Calculated properties

Calculations on decohesion at a (111) layer of chromium atoms substituting for iridium in cubic Ir (Fm-3m) (Γ_Cr = 3.91 nm⁻² (1 per 4 primitive 2D cells), cell charge q = 0, cleaved between atomic planes spaced by 2.22 Å) with RPBE on rescaled r2SCAN geometries (remark: the same calculation in r2SCAN missed its lab check) yield a change in relaxed work of separation per Cr atom (bulk-to-surface segregation energy, negative if embrittling) of 0.42 eV and a relative change in relaxed work of separation with respect to the pure crystal of 6.1 %.